Within r2SCAN on HSE06 geometries, W on Zr's site in monoclinic ZrO2 in P21/c (charge +1, spin 1/2, about C1 symmetry, nucleus: Zr with 7 O at 2.05 to 2.27 Å, 3.44 Å from the atom with the most spin) (remark: not checked against measurements) is found to have an e²qQ/h (⁹¹Zr) of -25.4 MHz.